DFT results

With rev-vdW-DF2, we obtain for Mo(CH2CHCH2)Cp(CO) adsorbed on Mo(111) a shortest bond from adsorbate Mo to surface Mo of 2.63 Å, a shortest C–Mo bond length between adsorbate and surface of 2.06 Å, a shortest H–Mo bond length between adsorbate and surface of 2.06 Å, a shortest O–Mo bond length between adsorbate and surface of 2.21 Å, a maximum Mo-C bond length within the adsorbate of 2.50 Å and a maximum C-H bond length within the adsorbate of 1.17 Å.